Simulation summary

| crystal | symmetry | case | theory | remark | resistivity at 300 K [μΩ cm] | experiment |
|---|---|---|---|---|---|---|
| orthorhombic Sr2Pt2Al | Immm | - | PBEsol | - | 20.4 | - |
| L12 PtPd3 | Pm-3m | - | r2SCAN | - | 10.9 | - |
| rhombohedral Ag2In | R3m | - | PBEsol | - | 6.8 | - |
| Zr3AgAl3Si2 | P-62m | - | r2SCAN | doubtful | 244.7 | - |
| tetragonal Mg2RhAu4 | I4/mmm | - | PBEsol | - | 12.8 | - |
| Zr2RuSi2 | Immm | - | r2SCAN | - | 38.9 | - |
| CuAuAgIn | P42/mmc | - | PBEsol | - | 7.5 | - |
| PdNiAgIn2 | P3m1 | at 4 GPa | PBEsol | - | 9.5 | - |
| hexagonal ScTi5 | P-62m | - | PBEsol | - | 65.1 | - |
| hexagonal ScHfN2 | P63/mmc | - | PBEsol | - | 15.8 | - |
| tetragonal NbW2Pt3 | P4/mmm | - | PBEsol | - | 17.8 | - |
| tetragonal LaCoSi3 | I4mm | - | PBEsol | - | 26.8 | - |
| tetragonal MoIr2Cu | P4/mmm | - | r2SCAN | - | 15.1 | - |
| C54 TiSi2 | - | (100) biaxial strain, ε∥ = +1.6%, ε⊥ = 0 | PBEsol | - | 12.3 | unstrained TiSi2 (Fddd): resistivity 15 μΩ cm (bulk) |
| C54 TiGe2 | Fddd | - | PBEsol | - | 13.1 | resistivity 20 μΩ cm |
| MgRh6Si4 | P-6m2 | - | r2SCAN | - | 25.1 | - |